Simulation summary

Task: estimate the SevenNet-0 (machine-learned potential) result for Co3Rh3WMo in P-4m2, #115 (remark: without LO-TO splitting).
Answer: maximum zone-center phonon frequency (no LO-TO splitting) 206 cm⁻¹